Ta2O5 in non-crystalline form, one Kr atom, at one cell's lowest site, centred 2.34 Å from the nearest atom of the undisturbed glass, closest contact Kr to O 2.70 Å | r²SCAN on r²SCAN+rVV10 geometries (remark: not checked against measurements; a learned potential made the glass) | gas insertion energy E_ins (w.r.t. the free gas, negative for binding) 1.53 eV
single interstitial Rh atom in a-La2Si2O7, charge +1, Fermi level at mid-gap, mean over cells' lowest sites | PBEsol on r²SCAN geometries (remark: not checked against measurements; a learned potential made the glass; the glass settled further in some cells) | solution energy relative to bulk Rh 2.16 eV | incorporation energy relative to an isolated Rh atom -4.52 eV
titanium monocarbide (TiC) (space group Fm-3m, cubic), Nb dopant on a Ti site (Nb(Ti)), rich limits set by the pure elements or spontaneous vacancies, ignoring other compounds | PBEsol on r²SCAN geometries (remark: not checked against measurements) | dissolution energy of Nb from bulk Nb (Ti-rich) -0.97 eV | dissolution energy of Nb from bulk Nb (C-rich) -1.64 eV
pentatitanium trisilicide (Ti5Si3) (space group P6_3/mcm, hexagonal), interstitial Ge atom (Ge(i)) | DFT (r2SCAN) (remark: not checked against measurements; it pushes an atom of Si off its site) | solution energy of Ge relative to bulk Ge -0.10 eV
an extra Ta atom in amorphous W39Si23N38, relaxed from the largest voids, mean over sites | DFT (r2SCAN) (remark: not checked against measurements; a learned potential made the glass; the glass settled further at some sites) | solution energy relative to bulk Ta -0.63 eV
InGaZnO4 in non-crystalline form, one N2 molecule, at one cell's lowest site, centred 1.2 Å from the nearest atom of the undisturbed glass, closest contact N to O 2.57 Å | PBE0-D3(BJ) on r²SCAN+rVV10 geometries (remark: not checked against measurements; a learned potential made the glass; bonds of the glass change) | gas insertion energy E_ins (w.r.t. the free gas, negative for binding) 1.37 eV
borosilicate glass with four B to 15 Si (modelled as Si30B8O72), one HF molecule, at one cell's lowest site, centred 2.59 Å from the nearest atom of the undisturbed glass, closest contact H to O 1.69 Å | r²SCAN on r²SCAN+rVV10 geometries (remark: not checked against measurements; the glass is a bond-switching model) | gas insertion energy E_ins (w.r.t. the free gas, negative for binding) -0.45 eV
HfB2 (space group P6/mmm), Co on Hf's site, rich limits set by the pure elements or spontaneous vacancies, ignoring other compounds | PBEsol on r²SCAN geometries (remark: not checked against measurements; may not be converged with the cell's size) | dissolution energy of Co from bulk Co (Hf-rich) 4.73 eV | dissolution energy of Co from bulk Co (B-rich) 1.49 eV
PtAl2 (space group Fm-3m), Hf on Al's site, rich limits set by the pure elements or spontaneous vacancies, ignoring other compounds | RPBE on r²SCAN geometries (remark: not checked against measurements) | dissolution energy of Hf from bulk Hf (Pt-rich) -0.93 eV | dissolution energy of Hf from bulk Hf (Al-rich) 0.39 eV
titanium disilicide (TiSi2) (space group Cmcm, orthorhombic), Pt dopant on a Si site (Pt(Si)), the lowest of the inequivalent sites, rich limits set by the pure elements or spontaneous vacancies, ignoring other compounds | DFT (r2SCAN) (remark: not checked against measurements) | dissolution energy of Pt from bulk Pt (Ti-rich) -1.71 eV | dissolution energy of Pt from bulk Pt (Si-rich) -1.01 eV
rhodium aluminide (RhAl) (space group Pm-3m, cubic), Mo dopant on a Rh site (Mo(Rh)), rich limits set by the pure elements or spontaneous vacancies, ignoring other compounds | PBEsol on r²SCAN geometries (remark: not checked against measurements) | dissolution energy of Mo from bulk Mo (Rh-rich) 2.16 eV | dissolution energy of Mo from bulk Mo (Al-rich) 0.23 eV
an extra Nb atom in hydrogenated amorphous silicon nitride (SiN:H) with 20% H, charge +2, Fermi level at mid-gap, mean over cells' lowest sites | PBEsol on r²SCAN geometries (remark: not checked against measurements; the glass is a bond-switching model) | solution energy relative to bulk Nb 2.57 eV | incorporation energy relative to an isolated Nb atom -5.13 eV
tungsten silicide (WSi2) (space group I4/mmm, tetragonal), Os dopant on a Si site (Os(Si)) | RPBE on r²SCAN geometries (remark: not checked against measurements; may not be converged with the cell's size) | dissolution energy of Os with elemental bulk Os and Si as reference states 3.43 eV
RuSi (space group Pm-3m), Ge on Si's site, rich limits set by the pure elements or spontaneous vacancies, ignoring other compounds | optB86b-vdW on r²SCAN geometries (remark: not checked against measurements) | dissolution energy of Ge from bulk Ge (Ru-rich) 0.21 eV | dissolution energy of Ge from bulk Ge (Si-rich) 0.82 eV
Ti2AlC (space group P6_3/mmc, hexagonal), vanadium dopant on an Al site | RPBE on r²SCAN geometries (remark: not checked against measurements) | dissolution energy of V with elemental bulk V and Al as reference states 1.90 eV
an extra Sb atom in amorphous La2O3, charge +1, Fermi level at mid-gap, mean over cells' lowest sites | DFT (r2SCAN) (remark: not checked against measurements; a learned potential made the glass; the glass settled further in some cells) | solution energy relative to bulk Sb 0.26 eV | incorporation energy relative to an isolated Sb atom -2.28 eV